Computed values

Task: estimate the DFT (LDA) result for an As-on-Se substitution (AsSe) (6-fold site) in Sc2Se3 (scandium selenide) (R-3m, #166) (1 in 21) (remark: doubtful: it includes the strain energy of another functional's geometry).
Answer: substitution energy 1.68 eV

Task: estimate the r²SCAN+rVV10 result for Fe substituting for Zn in chalcopyrite ZnSnAs2 (I-42d) (1 in 8) (remark: doubtful: it includes the strain energy of another functional's geometry).
Answer: substitution energy 1.19 eV

Q: What does hybrid DFT (HSE06) give for a Lu-on-Y substitution (LuY) in Y2Pt9Sb (yttrium platinum antimonide) (P4/mmm, #123) (1 in 4) (remark: doubtful: it includes the strain energy of another functional's geometry)?
A: The substitution energy is -0.17 eV.

Q: What does hybrid DFT (HSE06) give for La substituting for Y (15-fold site) in Y5Sn3 (P63/mcm) (1 in 20) (remark: doubtful: it includes the strain energy of another functional's geometry)?
A: The substitution energy is 0.18 eV.

Q: What does vdW-DF-cx give for an In-on-Al substitution (InAl) in BeGaAlSe4 (beryllium gallium aluminum selenide) (I-4, #82) (1 in 8) (remark: doubtful: it includes the strain energy of another functional's geometry)?
A: The substitution energy is 0.99 eV.

Task: estimate the DFT (r2SCAN) result for a Bi-on-As substitution (BiAs) (site 2 of 6) in In3Ga5P2As6 (Cm, #8) (1 in 18).
Answer: substitution energy 1.12 eV

Task: estimate the MACE-MPA-0 (machine-learned potential) result for a C-on-O substitution (CO) (5-fold site) in KBa3Ru2O9 (potassium barium ruthenium oxide) (P-3m1, #164) (1 in 18) (remark: not the ground state).
Answer: substitution energy 4.75 eV

Task: estimate the DFT (r2SCAN) result for a Sb-on-Te substitution (SbTe) (site 1 of 6) in MgCd3Hg2Te6 (magnesium cadmium mercury telluride) (P1, #1) (1 in 12).
Answer: substitution energy 1.87 eV